Computed values

- wurtzite-structure AlN with 18.8% cation-site occupancy by hafnium and 6.25% charge-compensating metal-site vacancies, 0 GPa, Al36Hf9N48 quasirandom supercell, single configuration, one polar domain: DFT-LDA (remark: the same calculation in r2SCAN+rVV10 missed its lab check) piezo coefficient d33 21.3 pm/V, piezo coefficient d31 -6.8 pm/V, piezo coefficient d15 -3.6 pm/V, d33,f of a substrate-clamped film along the c axis 13.94 pm/V
- the reaction Ni(CH2CHCH2)2(g) + 3 AlH(CH3)2(g) → NiAl3(s) + 6 C2H2(g) + 19/2 H2(g): ωB97M-V with measured sublimation enthalpies and rev-vdW-DF2's formation energy of the solid (remark: this method missed its lab check) change in enthalpy on reaction, ΔH, at 298 K 10.91 eV
- Ga atom inserted into amorphous Al2O3, most stable site in each amorphous cell, cell-averaged: DD-PBE0 on r²SCAN geometries (remark: not checked against measurements; a learned potential made the glass) E(3+/+) - E_VBM 3.87 eV
- tetragonal (P4mm) KNbO3(001) sandwiched between short-circuited Pd(001) electrodes, abrupt interfaces, fcc Pd strained to match a single-domain film of 16 cation planes, NbO2-terminated below and KO-terminated above, P_up state formed spontaneously from P_down: RPBE on r²SCAN+rVV10 geometries (remark: the same calculation in HSE06 missed its lab check; carriers spilled into the film in r2SCAN+rVV10, so barriers and fields reflect a pinned band edge, not the interface) electron barrier Φ_e at the interface with negative bound polarization charge -0.10 eV, φ_Bn at the interface where P points from the film into the electrode 0.35 eV, hole injection barrier at the electrode from which the polarization points away 1.75 eV, hole Schottky barrier height with polarization pointing toward the interface 1.30 eV
- pair of neutral Cu and Pd atoms in vacuum, most stable electronic state found: scalar-relativistic r²SCAN energy of the highest occupied orbital at an internuclear distance of 2.2 Å -5.13 eV
- OH-terminated amorphous HfO2 (6.7 OH nm⁻²), (cyclopentadienyl)tris(dimethylamido)hafnium adsorbed on a full inhibitor layer of butylphosphonic acid (bound by BuPO3H2 + OH* → PC4H10O3* + H2O; 3.3 per nm²), 1.19 nm² supercell: r²SCAN+rVV10 (remark: one patch of a glass that a learned potential made) closest approach of the molecule's H to any inhibitor O atom 2.31 Å, z(Hf, precursor) − z(top heavy atom, undisturbed layer) 2.3 Å, net molecular charge in the adsorbed state (Bader partitioning) 0.02 e
- a-InGaZnO4 obtained at a quenching rate of 3 K ps⁻¹, 10 O atoms (those within 4 Å of the defect) at interstitial H (charge -1; as H on metal; nearest metals Zn at 1.6 Å, In at 1.8 Å, In at 3.4 Å, In at 3.4 Å and Zn at 3.4 Å): r²SCAN (remark: not checked against measurements; a learned potential made the glass; usually not the lowest form at this charge; includes a lasting rearrangement of the glass; without the cell's charged background, about 0.2 eV higher per unit of positive charge) mean O 1s ΔBE (initial state, same atoms, defective minus defect-free) -0.10 eV
- SiF3CH3* ⟶ SiF2CH3* + F* at the Si-terminated (011) facet of PtSi (lattice constants b < a < c): RPBE//rev-vdW-DF2 (remark: not checked against measurements) reaction energy at infinite separation of the adsorbed species -0.87 eV
- short-circuited SrIrO3/KNbO3/SrIrO3 (001) capacitor with a tetragonal P4mm film and SrO-terminated electrodes, monodomain ferroelectric of 17 cation planes with NbO2 terminations, cubic-perovskite-type SrIrO3 epitaxially strained to it, atomically sharp interfaces: TASK on r²SCAN+rVV10 geometries (remark: the same calculation in r2SCAN+rVV10 missed its lab check; sensitive to the k-mesh; carriers spilled into the film in r2SCAN+rVV10, so barriers and fields reflect a pinned band edge, not the interface; includes any change in the interface's bonding) electron barrier change ΔΦ_n upon polarization switching (away from the electrode minus toward it) 0.74 eV
- gaseous SF4⁺, doublet, cation of: sulfur tetrafluoride: ωB97X-D3(BJ) zero-point energy 0.347 eV, lowest harmonic vibrational frequency 267 cm⁻¹, highest harmonic frequency 1043 cm⁻¹
- Al(CH3)2F on Mo(321): optB88-vdW//rev-vdW-DF2 (remark: the same calculation in rev-vdW-DF2 missed its lab check) E_ad (negative = bound) -2.31 eV, ΔE_f [Al(s), CH4(g), HF(g), H2(g) reference] -2.65 eV
- gas-phase reaction Ca(acac)2 + H2O → Ca(OH)(acac) + Hacac, acac: acetylacetonato: r²SCAN-D4//PBE0-D3(BJ) (remark: not checked against measurements) molar enthalpy of reaction, Δ_rH_m, at 298 K 123.6 kJ mol⁻¹
- otherwise clean silicon (001)-(2×1) surface, reaction SiHCl* → SiH* + Cl* (decomposition of an adsorbed fragment; the group's Cl moves to a surface Si atom that is two bonds from its site) bridging the two atoms of one dimer (Si and Si), 2.36 nm² surface cell: transition-state theory on r²SCAN+rVV10 (remark: this method missed its lab check on barriers) log10[k(400 °C)/s⁻¹] 6.8, log10[k(600 °C)/s⁻¹] 8.1, log10[k(800 °C)/s⁻¹] 8.9, log10[k(1000 °C)/s⁻¹] 9.4
- 3C-SiC, Ru_C defect, 1 × 10²⁰ neutral defects per cubic centimeter: HSE06 (partly with r²SCAN force constants) + T-matrix and Boltzmann transport (remark: the same calculation in r2SCAN missed its lab check; may not be converged in the phonon mesh; from a small supercell, whose images affect the defect strongly) phonon thermal conductivity k_ph at 300 K for a Casimir length of 20 nm 29.5 W/m·K, phonon thermal conductivity k_ph at 300 K for a Casimir length of 100 nm 65.0 W/m·K, phonon thermal conductivity k_ph at 300 K for a Casimir length of 1000 nm 110 W/m·K
- gas-phase reaction [MoH5]2 → 2 MoH5: a collision-limit estimate on PBE0-D3(BJ) (remark: not checked against measurements) log10 k_∞ (s⁻¹), upper bound, 200 °C -14.6, log10 k_∞ (s⁻¹), upper bound, 300 °C -8.7, log10 k_∞ (s⁻¹), upper bound, 400 °C -4.6
- the gas-phase dissociative ionization e⁻ + SnCl4(NH3) → SnCl3(NH3)⁺ + Cl + 2 e⁻: B2GP-PLYP-D3(BJ)//ωB97X-D3(BJ) (remark: not checked against measurements) thermodynamic threshold (T = 0 K) 10.36 eV